{"formula": "InHf4MgN2", "sg": "P-6m2", "xc": "DFT-r2SCAN", "magnitude of e²qQ/h at the In site [MHz]": 420, "position of the highest-frequency peak in the indium NQR spectrum [MHz]": 69.9, "EFG Vzz (N) [×10²¹ V/m²]": -0.31, "quadrupole asymmetry parameter for nitrogen": 0.00, "magnitude of e²qQ/h at the N site [MHz]": 0.154, "position of the highest-frequency peak in the nitrogen NQR spectrum [MHz]": 0.116}
{"formula": "InCuCa", "sg": "Pnma", "xc": "DFT-r2SCAN", "magnitude of e²qQ/h at the Cu site [MHz]": 20.8, "position of the highest-frequency peak in the copper NQR spectrum [MHz]": 10.5, "EFG Vzz (In) [×10²¹ V/m²]": -7.09, "quadrupole asymmetry parameter for indium": 0.73, "magnitude of e²qQ/h at the In site [MHz]": 132, "position of the highest-frequency peak in the indium NQR spectrum [MHz]": 21.1}
{"formula": "HfGaNaCl6", "sg": "P-31c", "xc": "r2SCAN+rVV10", "magnitude of e²qQ/h at the Ga site [MHz]": 0.828, "position of the highest-frequency peak in the gallium NQR spectrum [MHz]": 0.414, "EFG Vzz (Hf) [×10²¹ V/m²]": -0.032, "quadrupole asymmetry parameter for hafnium": 0.00, "magnitude of e²qQ/h at the Hf site [MHz]": 2.57, "position of the highest-frequency peak in the hafnium NQR spectrum [MHz]": 0.551}
{"formula": "CoTi2As", "sg": "P21/m", "xc": "DFT-r2SCAN", "magnitude of e²qQ/h at the As site [MHz]": 13.1, "position of the highest-frequency peak in the arsenic NQR spectrum [MHz]": 6.91}